compound	symmetry	system	method	calculated E_gap [eV]
Ti2Ta2Ru3Cu	R3m	(11-20) surface, 6.6 Å film	PBEsol	0.00
YZn2Ge2	Cmcm	(001) surface, 6.0 Å film	HSE06	0.00
KLaZr₂O₆	No. 12	-	r2SCAN-L	3.95
MgLaZnIn	F-43m	(110) surface, 12.8 Å film	HSEsol	0.00
YAlCO(11-20) surface	No. 186	slab thickness = 6.9 Å	N12-SX	2.31
Pd₂Te₂SeS(100) surface	No. 4	slab thickness = 18.3 Å	HSE06	0.00
Be₄Si₃GeP₂Sb₂As₄	No. 1	-	HSE06	0.69
indium tantalate(100) surface	No. 65	slab thickness = 6.8 Å	PBEsol	1.53
Zn₃CdSSe₂Te	No. 46	-	GW (G₀W₀@PBEsol)	1.28
Cu₅In(10-10) surface	No. 189	slab thickness = 11.9 Å	LDA	0.00
Ti₂ZrMoSe₃S₅	No. 8	-	PBEsol+DMFT	0.00
HfTaAg(110) surface	No. 129	slab thickness = 14.4 Å	HSE06	0.00
BaNiSnGe2	I4mm	(100) surface, 6.9 Å film	HSE06	0.00
AuGaSe₂(010) surface	No. 33	slab thickness = 12.8 Å	HSE06	2.53
Sc₃TiIr₄(110) surface	No. 123	slab thickness = 4.4 Å	HSE06	0.00
FeNi₂Pt₄	No. 71	-	PBEsol+DMFT	0.00
YMn₂GeSi(100) surface	No. 107	slab thickness = 3.9 Å	PBEsol+DMFT	0.00
TiAuAl	No. 107	-	PBEsol+DMFT	0.00
Sb₂S₂Te	No. 160	2D sheet, 1 monolayer	HSE06+D3(BJ)	1.37
Sc4CPb2	I4/mmm	-	HSE06	0.00
Ag₄Hg₂SiGeS₂Te₆	No. 8	-	HSE06	0.85
PZO	No. 148	-	r2SCAN+rVV10	3.24
YNi₄SnAl₂	No. 12	-	PBEsol	0.00
Pb₂PdCl₆	No. 14	-	rev-vdW-DF2	1.46